Pt diffusion by exchange with a vacancy in titanium disilicide (Cmcm) (Ti-site substitution plus Ti vacancy, a < c < b cell convention) was studied in RPBE on r²SCAN geometries (remark: the same calculation in r2SCAN missed its lab check), where its Q at fixed vacancy concentration equals 3.41 eV.
Mn diffusion by exchange with a vacancy in Sc-Al compound ScAl (Pm-3m) (substitutional on the Sc site, paired with V_Sc) was studied in RPBE on r²SCAN geometries (remark: the same calculation in r2SCAN missed its lab check; the whole cell distorts, so it may depend on the cell's size; an upper bound), where its Q at fixed vacancy concentration equals 1.33 eV.
Co diffusion by exchange with a vacancy in Ni-Al compound Ni2Al3 (P-3m1) (substitutional on the Al site, paired with V_Al) was studied in RPBE on r²SCAN geometries (remark: the same calculation in r2SCAN missed its lab check; an upper bound), where its Q at fixed vacancy concentration equals 0.72 eV.
Within RPBE on r²SCAN geometries, Sn diffusion by exchange with a vacancy in niobium carbide (Fm-3m) (substitutional on the Nb site, paired with V_Nb) (remark: the same calculation in r2SCAN missed its lab check; the ideal crystal is unstable in this method; an upper bound) is found to have a Q at fixed vacancy concentration of 4.56 eV.